Computed values

Formula	Symmetry	Theory	Magnetic ions' share of the states at the poorer edge of that gap [%]
Sr4Fe3ZrO12	P4/mbm, No. 127	PBEsol+DMFT at 600 K	0.0